First-principles data

1. WMoPt₂ (space group Pmmm): optB88-vdW mean atomic volume 15.6 Å³/atom